Mn2Co3Al (space group Cmmm), +0.5% uniaxial strain along [001]
functional: PBEsol
net magnetic moment: 1.3 μB/atom

Mg3Pd4Ga2 (space group P-3m1), +1.2% biaxial strain in the (0001) plane
functional: SOGGA
remark: doubtful
energy relative to the unstrained cell: 3.370 meV/atom

NaAg2VS3Se (space group Cm)
functional: PBEsol
remark: doubtful
static dielectric constant: 5

tetragonal Pt4CoNi5 (space group P4/mmm)
functional: HSEsol
density of states within about 0.2 eV of the Fermi level: 0.390 states/eV per atom
spin polarisation near the Fermi level: -43.95 %
largest spin moment on one atom: 2.156 μB